| Crystal | Symmetry | Method | Remark | Energy of mixing ΔE_mix (reference states: BaZnOSe and BaCdOSe, both in space group Pm) [meV per atom] |
|---|---|---|---|---|
| monoclinic Ba₂ZnCdO₂Se₂ | Pm, monoclinic | LDA | doubtful: it includes the strain energy of another functional's geometry | 10.79 |
| monoclinic Ba₄ZnCd₃O₄Se₄ | Pm, monoclinic | PBE | doubtful: the cell and its end members may not have kept one structure | 2.664 |
| Ba4Zn3CdO4Se4 | Pm | PW91 | doubtful: it includes the strain energy of another functional's geometry | 2.582 |